DFT results

Within PET-OMat-S (machine-learned potential), orthorhombic HfTiGe2Si2 (F222) is found to have a min. optical phonon freq. at Γ (imag. as negative) of 115.7 1/cm.